Task: estimate the WC result for Cs2Au2Se3S [Amm2] (remark: doubtful: it includes the strain energy of another functional's geometry).
Answer: E_form -0.58 eV per atom

Q: What does EAM (force field) give for Ta4Mo [C2/m] (remark: without LO-TO splitting)?
A: The highest optical phonon frequency at Γ is 199 cm^-1.

Q: What does r2SCAN+rVV10 give for ZnIn2Cl4 [C2/m]?
A: The electron effective mass is 0.65 m_0.

Task: estimate the PET-OMat-S (machine-learned potential) result for Mn2InSbO6 [R3] (remark: not the ground state).
Answer: min. optical phonon freq. at Γ (imag. as negative) 130.5 cm^-1